DFT results

compound	symmetry	method	result
Cs₂PtAt₆	I4/mmm	HSE06 with spin-orbit coupling	SOC-included electronic gap at the HSE06 level 0.00 eV; E_inv (HSE06, negative for inverted bands) 0.38 eV; topologically nontrivial band gap calculated with HSE06 0.00 eV
NaSnS	P-3m1	HSE06 with spin-orbit coupling	SOC-included electronic gap at the HSE06 level 0.09 eV
Tl2HgSnTe4	I-42m	HSE06 with spin-orbit coupling	SOC-included electronic gap at the HSE06 level 0.38 eV; E_inv (HSE06, negative for inverted bands) 1.28 eV; topologically nontrivial band gap calculated with HSE06 0.00 eV
NaBaBiTe	P2₁/m	HSE06 with spin-orbit coupling	SOC-included electronic gap at the HSE06 level 0.25 eV; topologically nontrivial band gap calculated with HSE06 0.25 eV
Ta₃SbS₄Cl₂	C2/m	HSE06 with spin-orbit coupling	SOC-included electronic gap at the HSE06 level 0.19 eV; topologically nontrivial band gap calculated with HSE06 0.19 eV
Cd₂PbAs₂	P-3m1	HSE06 with spin-orbit coupling	SOC-included electronic gap at the HSE06 level 0.07 eV; E_inv (HSE06, negative for inverted bands) 0.07 eV; topologically nontrivial band gap calculated with HSE06 0.00 eV
K₂Zr₂CBi₂	I4/mmm	HSE06 with spin-orbit coupling	SOC-included electronic gap at the HSE06 level 0.00 eV; topologically nontrivial band gap calculated with HSE06 0.00 eV
BaMg2PbH2	P-3m1	HSE06 with spin-orbit coupling	SOC-included electronic gap at the HSE06 level 0.00 eV; E_inv (HSE06, negative for inverted bands) 0.75 eV; topologically nontrivial band gap calculated with HSE06 0.00 eV
BiHgSn2F4	P-1	HSE06 with spin-orbit coupling	SOC-included electronic gap at the HSE06 level 0.21 eV; topologically nontrivial band gap calculated with HSE06 0.21 eV
Cs₄PdPb₂H₈	P-3m1	HSE06 with spin-orbit coupling	SOC-included electronic gap at the HSE06 level 0.33 eV; topologically nontrivial band gap calculated with HSE06 0.33 eV
Ba2Sc2Pb2O	I4/mmm	HSE06 with spin-orbit coupling	SOC-included electronic gap at the HSE06 level 0.00 eV
Ba₃GeTeF₅	P-3m1	HSE06 with spin-orbit coupling	SOC-included electronic gap at the HSE06 level 0.30 eV; topologically nontrivial band gap calculated with HSE06 0.30 eV
ordered Cs₀.₅Li₀.₅Pb	R-3m	HSE06 with spin-orbit coupling	SOC-included electronic gap at the HSE06 level 0.00 eV; topologically nontrivial band gap calculated with HSE06 0.00 eV